Computed values

When the ligand transfer F* + Al(C2H5)3 → C2H5* + AlF(C2H5)2, which hands C2H5 to a top Si atom (originally bonded to 3 O and 1 F) on amorphous SiO2 with 4.1 F per nm² (1.45 nm² cell) is calculated with r²SCAN+rVV10 (remark: one patch of a glass that a learned potential made; the surface is metastable, as it has a lower form), the Bader charge of the reacting Si atom in the activated complex is 3.29 e, the Bader charge of the reacting F atom in the activated complex is -0.93 e, the Bader charge of the reacting Al atom in the activated complex is 2.40 e and the Bader charge of the reacting C atom in the activated complex is -0.74 e.